DFT results

With RS-DDH, we obtain for Ca<sub>4</sub>Zr<sub>3</sub>O<sub>10</sub> (I4/mmm) a strong-absorption edge at α = 10 × 10⁴ cm⁻¹ of 6.578 eV, a reflectance at 589 nm of 9.691 %, an index of refraction n for 589 nm light of 1.904, an Im(ñ) at 589 nm of 0.000, an index of refraction n for 193 nm light of 2.520 and an Im(ñ) at 193 nm of 0.070. Calculations on LaSeH (P-6m2) with evGW0@PBEsol (remark: doubtful: the result may have an error that comes from the set-up or the analysis) yield a strong-absorption edge at α = 10 × 10⁴ cm⁻¹ of 4.508 eV, a reflectance at 589 nm of 19.43 %, an index of refraction n for 589 nm light of 2.577, an Im(ñ) at 589 nm of 0.000, an index of refraction n for 193 nm light of 2.580 and an Im(ñ) at 193 nm of 1.640. With HSE, we obtain for NaK<sub>3</sub>ZrSe<sub>2</sub>S<sub>2</sub> (Cmm2) a strong-absorption edge at α = 10 × 10⁴ cm⁻¹ of 3.990 eV, a reflectance at 589 nm of 6.943 %, an index of refraction n for 589 nm light of 1.716, an Im(ñ) at 589 nm of 0.000, an index of refraction n for 193 nm light of 1.423 and an Im(ñ) at 193 nm of 0.948. Calculations on Mg<sub>2</sub>PbZnSe<sub>4</sub> (Pm) with DD-r²SCANH yield a strong-absorption edge at α = 10 × 10⁴ cm⁻¹ of 3.104 eV, a reflectance at 589 nm of 20.33 %, an index of refraction n for 589 nm light of 2.642, an Im(ñ) at 589 nm of 0.000, an index of refraction n for 193 nm light of 2.108 and an Im(ñ) at 193 nm of 1.762. With r²SCAN, we obtain for Ca3PSb (Pmmn) (on the lattice of Sr3PSb) a strong-absorption edge at α = 10 × 10⁴ cm⁻¹ of 1.862 eV, a reflectance at 589 nm of 35.67 %, an index of refraction n for 589 nm light of 3.779, an Im(ñ) at 589 nm of 0.812, an index of refraction n for 193 nm light of 0.957 and an Im(ñ) at 193 nm of 1.734. When MoSe2 (2H, P63/mmc) at ambient pressure is measured, the refractive index is 3.26 (at 400 nm, Kramers-Kronig reflectivity). With revTPSS, we obtain for MoSe2 (P-6m2) (at 1 GPa) a strong-absorption edge at α = 10 × 10⁴ cm⁻¹ of 1.794 eV, a reflectance at 589 nm of 43.46 %, an index of refraction n for 589 nm light of 4.729, an Im(ñ) at 589 nm of 0.798, an index of refraction n for 193 nm light of 1.352 and an Im(ñ) at 193 nm of 2.386. Measurements on unstrained HgO (yellow, Pnma) find a refractive index of 2.37. With DD-r²SCANH, we obtain for montroydite (mercuric oxide) (-1.6% uniaxial strain along [010]) a strong-absorption edge at α = 10 × 10⁴ cm⁻¹ of 3.628 eV, a reflectance at 589 nm of 17.37 %, an index of refraction n for 589 nm light of 2.429, an Im(ñ) at 589 nm of 0.000, an index of refraction n for 193 nm light of 2.226 and an Im(ñ) at 193 nm of 1.309. Calculations on SiC2N4 (Pn-3m) (+1.2% biaxial strain in the (111) plane) with DD-PBE0 yield a strong-absorption edge at α = 10 × 10⁴ cm⁻¹ of 7.622 eV, a reflectance at 589 nm of 4.315 %, an index of refraction n for 589 nm light of 1.524, an Im(ñ) at 589 nm of 0.000, an index of refraction n for 193 nm light of 1.810 and an Im(ñ) at 193 nm of 0.000. With r²SCAN, we obtain for Sr2OTe (P4/nmm) (at 4 GPa) a strong-absorption edge at α = 10 × 10⁴ cm⁻¹ of 3.433 eV, a reflectance at 589 nm of 17.20 %, an index of refraction n for 589 nm light of 2.417, an Im(ñ) at 589 nm of 0.001, an index of refraction n for 193 nm light of 2.029 and an Im(ñ) at 193 nm of 1.764. Calculations on Pb<sub>2</sub>Hf<sub>2</sub>ZrO<sub>8</sub> (C2/m) (at 20 GPa) with rSCAN yield a strong-absorption edge at α = 10 × 10⁴ cm⁻¹ of 4.099 eV, a reflectance at 589 nm of 15.66 %, an index of refraction n for 589 nm light of 2.310, an Im(ñ) at 589 nm of 0.000, an index of refraction n for 193 nm light of 2.724 and an Im(ñ) at 193 nm of 1.060. With PBE0, we obtain for BaNiTe<sub>2</sub>O<sub>8</sub> (R-3) a strong-absorption edge at α = 10 × 10⁴ cm⁻¹ of 4.801 eV, a reflectance at 589 nm of 9.775 %, an index of refraction n for 589 nm light of 1.910, an Im(ñ) at 589 nm of 0.000, an index of refraction n for 193 nm light of 2.055 and an Im(ñ) at 193 nm of 0.557. With r²SCAN+D4, we obtain for SO3 (P21/c) a strong-absorption edge at α = 10 × 10⁴ cm⁻¹ of 7.178 eV, a reflectance at 589 nm of 6.658 %, an index of refraction n for 589 nm light of 1.696, an Im(ñ) at 589 nm of 0.000, an index of refraction n for 193 nm light of 2.010 and an Im(ñ) at 193 nm of 0.001. Calculations on silicon tetrachloride (I-43m) (at 1 GPa) with rev-vdW-DF2 yield a strong-absorption edge at α = 10 × 10⁴ cm⁻¹ of 5.966 eV, a reflectance at 589 nm of 7.914 %, an index of refraction n for 589 nm light of 1.783, an Im(ñ) at 589 nm of 0.000, an index of refraction n for 193 nm light of 2.329 and an Im(ñ) at 193 nm of 0.241. With HSE, we obtain for Zn2In2As2SeS (Pm) (+1.12% shear strain between [100] and [010]) a strong-absorption edge at α = 10 × 10⁴ cm⁻¹ of 2.727 eV, a reflectance at 589 nm of 25.77 %, an index of refraction n for 589 nm light of 3.050, an Im(ñ) at 589 nm of 0.180, an index of refraction n for 193 nm light of 1.935 and an Im(ñ) at 193 nm of 2.346. With TPSSh, we obtain for Mg<sub>2</sub>PbZnTe<sub>4</sub> (Pm) (+1.5% uniaxial strain along [100]) a strong-absorption edge at α = 10 × 10⁴ cm⁻¹ of 2.470 eV, a reflectance at 589 nm of 28.23 %, an index of refraction n for 589 nm light of 3.267, an Im(ñ) at 589 nm of 0.046, an index of refraction n for 193 nm light of 1.661 and an Im(ñ) at 193 nm of 2.140. With GW (G₀W₀@r²SCAN), we obtain for LiBa<sub>4</sub>Bi<sub>3</sub>O<sub>12</sub> (Im-3m) a strong-absorption edge at α = 10 × 10⁴ cm⁻¹ of 3.407 eV, a reflectance at 589 nm of 14.36 %, an index of refraction n for 589 nm light of 2.220, an Im(ñ) at 589 nm of 0.000, an index of refraction n for 193 nm light of 2.217 and an Im(ñ) at 193 nm of 0.468.